compound  case  method  remark  result
In-Ga-Zn oxide (amorphous, 2:3:1 metal atomic ratio)  hydroxyl's O at interstitial H (charge +1)  LAK with a full core hole on r²SCAN geometries  such values missed their lab check; a learned potential made the glass; some sites aren't minima in HSE06; some sites include a lasting rearrangement of the glass  centre of gravity of the oxygen K-edge X-ray absorption from 528 to 548 eV, with 1 eV broadening and the energy scale set by the measured ZnO peak, largest of 34 site values 540.17 eV; site-to-site variation (1σ) in the O K-edge XAS centroid energy across 34 sites 0.37 eV; centre of gravity of the oxygen K-edge absorption spectrum over 528–548 eV, with 1 eV broadening and calibration to the measured peak of ZnO, averaged across the 4 sites with 2 Ga as bonded neighbours 539.52 eV; O K-edge XAS centroid (528–548 eV, 1 eV broadening, calibrated to the measured ZnO peak), averaged over the 3 sites bonded to 2 In and 1 Zn 539.51 eV; centre of gravity of the oxygen K-edge absorption spectrum over 528–548 eV, with 1 eV broadening and calibration to the measured peak of ZnO, averaged across the 6 sites with 3 In as bonded neighbours 539.14 eV; O K-edge XAS centroid (528–548 eV, 1 eV broadening, calibrated to the measured ZnO peak), averaged over the 9 sites bonded to 1 In and 1 Ga 539.49 eV
amorphous ternary oxide containing gallium and zinc in a mole ratio of 1 to 5  random O atom, defect-free  r²SCAN with a full core hole  such values missed their lab check; a learned potential made the glass  O K-edge XAS centroid (528–548 eV, 1 eV broadening, calibrated to the measured ZnO peak), averaged over the 3 sites bonded to 2 Ga and 1 Zn 538.89 eV; O K-edge XAS centroid (528–548 eV, 1 eV broadening, calibrated to the measured ZnO peak), averaged over the 6 sites bonded to 1 Ga and 2 Zn 538.70 eV; O K-edge XAS centroid (528–548 eV, 1 eV broadening, calibrated to the measured ZnO peak), averaged over the 22 sites bonded to 1 Ga and 3 Zn 538.62 eV; centre of gravity of the oxygen K-edge absorption spectrum over 528–548 eV, with 1 eV broadening and calibration to the measured peak of ZnO, averaged across the 24 sites with 4 Zn as bonded neighbours 538.55 eV
amorphous In-Zn oxide (In:Zn = 1:1)  hydroxyl's O at interstitial H (charge +1)  r²SCAN with a full core hole  such values missed their lab check; a learned potential made the glass; some sites aren't minima in HSE06; some sites include a lasting rearrangement of the glass  O K-edge XAS centroid (528–548 eV, 1 eV broadening, calibrated to the measured ZnO peak), averaged over the 9 sites bonded to 2 In and 1 Zn 539.32 eV; centre of gravity of the oxygen K-edge absorption spectrum over 528–548 eV, with 1 eV broadening and calibration to the measured peak of ZnO, averaged across the 8 sites with 3 In as bonded neighbours 539.31 eV; O K-edge XAS centroid (528–548 eV, 1 eV broadening, calibrated to the measured ZnO peak), averaged over the 6 sites bonded to 1 In and 2 Zn 539.40 eV; centre of gravity of the oxygen K-edge absorption spectrum over 528–548 eV, with 1 eV broadening and calibration to the measured peak of ZnO, averaged across the 4 sites with 3 Zn as bonded neighbours 539.39 eV; mean change in the oxygen K-edge X-ray absorption onset energy of the same atom on introducing the defect (28 sites) 1.83 eV; shift in the O K-edge onset energy relative to the same atom in the defect-free structure, lowest value among 28 sites 0.91 eV